Simulation summary

* Al on Ir's site in amorphous Ir45Ta55, mean over sites: RPBE on r²SCAN geometries (remark: the same calculation in r2SCAN missed its lab check; a learned potential made the glass; only 2 sites gave a value; sites were chosen for an easy hop of the host's atom) activation energy offset from iridium self-diffusion by vacancy hopping (migration energy difference minus vacancy binding energy) 0.16 eV